DFT results

C on O's site next to P on Si's site in alpha-quartz SiO2 (space group P3221) (charge +1, spin 1, about C1 symmetry, nucleus: O with 2 Si at 1.61 to 1.62 Å, 2.7 Å from the atom with the most spin) was studied in HSE06 hybrid DFT, where its l = 1 component of the spin population in the atom's PAW sphere equals 0.025 electrons.

Within r2SCAN+rVV10//rev-vdW-DF2, SiH₄ on Si-terminated NbSi₂(101̄2) (remark: the same calculation in rev-vdW-DF2 missed its lab check on binding energies; some starts fell apart, so it may be short-lived) is found to have an adsorption free energy in the harmonic approximation at 200 °C and 10 Pa of 0.24 eV, an adsorption free energy in the harmonic approximation at 300 °C and 10 Pa of 0.48 eV and an adsorption free energy in the harmonic approximation at 400 °C and 10 Pa of 0.72 eV.

Within r2SCAN meta-GGA, Sn on Mg's site in MgO (space group Fm-3m) (neutral) is found to have a distance of the tin atom from its nominal lattice position of 0.00 angstrom.

Within harmonic transition-state theory on rev-vdW-DF2, the surface reaction AlHCl_ads → AlH_ads + Cl_ads on RhAl(110), Al/Rh termination (remark: this method missed its lab check on barriers) is found to have a log10(k_rev/s⁻¹) at 300 °C, per site at unit coverages of 11.5.

A vacancy of O next to a vacancy of O in alpha-Al2O3 (space group R-3c) (in its lowest form at each charge) was studied in DD-r2SCAN (remark: the supercell may bias an open shell's anisotropy; not checked against measurements), where its lowest principal value of the elastic dipole tensor for q = +1, E_F = E_VBM (positive = expansive) equals -5.5 eV, its elastic dipole tensor, middle principal component, q = +1, E_F at VBM, positive if the defect expands the lattice equals -2.0 eV and its maximum eigenvalue of the elastic dipole tensor P_ij for q = +1 and E_F = E_VBM (positive = expansive) equals 6.6 eV.

A Hf atom (bonded to 7 O at 2.01 to 2.24 Å; 3.0 Å into the amorphous HfO2 from the interface) in a stack of HfO₂ on (110) GaAs was studied in PBEsol ΔSCF on HSE06 geometries (remark: atoms' shifts narrowly missed their lab check; one small model of the interface; a final state kept from drawing electrons into an empty level; the frozen core made Hf's shifts 21% too large in test molecules), where its Hf 4f XPS peak shift towards higher binding energy from the average position inside the amorphous HfO₂ equals -0.12 eV, its initial-state (IS) term of the Hf 4f core-level shift (CLS) with the mean line inside the amorphous HfO₂ taken as zero equals -0.06 eV and its final-state contribution to the Hf 4f core-level shift relative to the mean line inside the amorphous HfO₂ equals -0.06 eV.

Within r2SCAN + Landauer transport, the asymmetric 21.8° grain boundary (1 -5 3)/(1 -17 5) (Σ21) in CsCl-type NiAl (remark: this method missed its lab check on pure metals' clean boundaries; may depend on the cell's size; may not be converged) is found to have an area-normalized resistance of 0.650 fΩ m², a mean electron reflection probability for incidence from the (1 5̄ 3) grain of 40.8 %, a mean electron reflection probability for incidence from the (1 1̄7 5) grain of 38.7 % and a Landauer conductance per unit cross-sectional area of 0.6110 ×10¹⁵ S/m².

Within rev-vdW-DF2//r2SCAN+rVV10, SiH2(NMe2)2 adsorbed on Si0.5Ge0.5(100)-(2×1), with one H on each dimer atom (coverage 0.82 per nm², intact) (remark: not checked against measurements; one random arrangement of the alloy) is found to have an adsorption energy (negative if bound) of -0.48 eV.